First-principles data

formula  system  method  remark  energy of adsorption, negative when adsorption is favorable [eV]
MoOCl4 on a Si(100)-(2×1) slab whose dimer atoms each carry one Cl  adsorbed as the whole molecule, 0.85 per square nanometre  HSE06-D3//r2SCAN+rVV10  not checked against measurements; the gap nearly closes, so it's sensitive to the cell and method  -0.57
CF2/a-SiO2 with 4.1 surface OH groups per nm²  adsorbed as the whole molecule, 0.69 per square nanometre  RPA@PBEsol//r2SCAN+rVV10  not checked against measurements; one small patch, and a learned potential made the glass; the surface is metastable, as it has a lower form; at best metastable, as a reacted form is lower in r2SCAN+rVV10  -0.34
CF3 adsorbed on the fluorinated m-HfO2(-111) surface with a surface F density of 18.3 nm⁻²  adsorbed as the whole molecule, 0.76 per square nanometre  RPBE-D3//r2SCAN+rVV10  not checked against measurements; the surface is metastable, as it has a lower form  -0.07
CF on fluorinated α-Al2O3(0001), bridging F density 15.3 × 10¹⁴ cm⁻²  adsorbed as the whole molecule, 0.73 per square nanometre  rev-vdW-DF2//r2SCAN+rVV10  not checked against measurements; at best metastable, as a reacted form is lower in r2SCAN+rVV10  -0.11
SiHMe3 adsorbed on Ru(0001), with a quarter layer of O in hcp hollows (2×2)  adsorbed as the whole molecule, 0.99 per square nanometre  r2SCAN+rVV10  not checked against measurements; at best metastable, as a reacted form is lower in r2SCAN+rVV10  -1.37